DFT results

At the HSE06 level, VPd5As (P4/mmm) (remark: doubtful: the cell isn't fully relaxed) shows a D(E) averaged from about 0.4 eV below to about 0.4 eV above EF of 0.273 states/eV per atom, a spin polarization around the Fermi energy of 40.54 % and a maximum local spin moment of 2.203 μ_B.
At the HSE12s level, BaCuGa3 (I4mm) shows a D(E) averaged from about 0.4 eV below to about 0.4 eV above EF of 0.370 states/eV per atom.